Calculated properties

| compound | space group | system | theory | remark | result |
|---|---|---|---|---|---|
| the gas-phase abstraction Rh(acac)3 + OH → Rh(CH3C(O)CHC(CH2)O)(acac)2 + H2O | - | acac: acetylacetonate | ωB97X-D3(BJ) | - | activation entropy at 298 K and 1 bar (from separated reactants, doublet path) -141.1 J/(mol K); zero-point contribution to the activation enthalpy (from separated reactants, doublet path) -3.7 kJ/mol |
| free-standing ($\bar{1}$01) slab of monoclinic (P21/c) HfO$_{2}$ with 8 cation layers | - | adsorbate density 1 H$_{2}$O/35 Å² on each face | r²SCAN+rVV10 | not checked against measurements; sensitive to the arrangement of H; the k-mesh can miss a band edge | electron affinity (from the bulk band edge, mean of both faces) 2.44 eV |
| pair of neutral He atoms in vacuum | - | state: lowest found, energy reference: free atoms | scalar-relativistic r²SCAN | this method missed its lab check on noble gases' repulsion below 80 eV | interaction energy (0.25 Å apart) 88.20 eV; interaction energy (0.3 Å apart) 65.23 eV; interaction energy (0.35 Å apart) 50.82 eV; interaction energy (0.4 Å apart) 40.57 eV; interaction energy (0.45 Å apart) 32.94 eV; interaction energy (0.5 Å apart) 27.07 eV |
| amorphous Ga-Zn oxide (Ga:Zn = 2:1) | - | O atom (neighbours Ga at 1.90 Å (which has 4 O), Ga at 1.90 Å (4 O), Ga at 1.95 Å (3 O); 2.99 Å from the defect) at an O vacancy (charge +1; the missing O was bonded to 2 Ga and 1 Zn; nearest metals Ga at 1.5 Å, Zn at 2.3 Å, Ga at 2.4 Å, Ga at 3.0 Å and Ga at 3.1 Å) | HSE06 on r²SCAN geometries | a learned potential made the glass; this form is never the stable one in HSE06 | net s spin on the atom (in its PAW sphere) 0.009 electrons; net p spin on the atom (in its PAW sphere) 0.049 electrons |
| C$_{2}$H$_{4}$* → CH$_{2}$CH* + H* on Cu(111) | - | - | optB88-vdW//rev-vdW-DF2 | the same calculation in rev-vdW-DF2 missed its lab check | activation barrier from the adsorbed reactant 1.51 eV; energy of the transition state relative to the gas-phase reactant 1.08 eV |
| neutral Sc atom interacting with a neutral Ta atom in vacuum | - | lowest unrestricted SCF solution located | scalar-relativistic r²SCAN | - | net number of unpaired spins (0.3 Å apart) 0.00; net number of unpaired spins (0.35 Å apart) 0.00; net number of unpaired spins (0.4 Å apart) 0.00; net number of unpaired spins (0.45 Å apart) 0.00; net number of unpaired spins (0.5 Å apart) 0.00; net number of unpaired spins (0.6 Å apart) 0.00 |
| silicon-doped HfO$_{2}$ in the polar Pca2_1 phase, Si on 6.25% of cation sites | - | polar-phase (001) in-plane lattice, ε$_{∥}$ = +2%, this phase in its lowest-energy epitaxial orientation, single quasirandom Hf$_{30}$Si$_{2}$O$_{64}$ supercell | DFT-r2SCAN | not checked against measurements | energy relative to the monoclinic film 63.4 meV per formula unit |
| diamond cubic Si | Fd$\bar{3}$m, cubic | Si$_\text{i}$–Ge$_\text{Si}$ complex, charge +1, spin 1/2, about Cs symmetry, nucleus: Ge with 4 Si at 2.39 to 2.43 Å, part of the defect, 3.09 Å from the atom with the most spin | r²SCAN on HSE06 geometries | this charge is never the stable one; the isotropic part lacks core polarization | isotropic ⁷³Ge hyperfine coupling a -8.94 MHz; axial ⁷³Ge hyperfine coupling b (A∥ = a + 2b) -0.58 MHz |
| 4H-SiC | - | Hg$_\text{Si}$ center, Si_h site, net magnetic moment 3 μB when the charge is +1 and 2 μB when it is 0 | DD-r²SCAN | - | transition level above valence band (+1/0) 0.71 eV; transition level below conduction band (+1/0) 2.79 eV |
| (101) face of α-cristobalite (SiO$_{2}$) bearing 4.9 NH$_{2}$ groups per square nanometer | - | reaction N-H* + HfCl4 → N-HfCl3* + HCl, 1.63 nm² slab cell, gas phase at 10 Pa | transition-state theory on r²SCAN+rVV10 | this method missed its lab check on sticking probabilities; the slab has a lower form; the surface is metastable, as it has a lower form | log10 of the net rate per site in s⁻¹, ignoring competing reactions (150 °C) -1.0; log10 of the net rate per site in s⁻¹, ignoring competing reactions (250 °C) 1.5; log10 of the net rate per site in s⁻¹, ignoring competing reactions (350 °C) 2.5; log10 of the net rate per site in s⁻¹, ignoring competing reactions (450 °C) 2.0 |
| W on the Si site at the (112)[1$\bar{1}$0] symmetric tilt grain boundary in C11b WSi$_{2}$ | - | interface area per antisite atom A = 0.82 nm² | DFT-PBEsol | not checked against measurements | Rice-Wang change in the work of separation per antisite atom (negative if embrittling) (antisite atom left where the cleavage finds it) 0.14 eV |
| α-Al$_{2}$O$_{3}$ | - | In$_\text{Al}$ center, charge -1, spin 1/2, about C3 symmetry, nucleus: In with 6 O at 2.10 to 2.34 Å, part of the defect and with the most spin | PBEsol on HSE06 geometries | this charge is never the stable one | quadrupole coupling eQVzz/h of ¹¹⁵In 177 MHz; net spin on the atom (in its Voronoi cell) 0.340 electrons |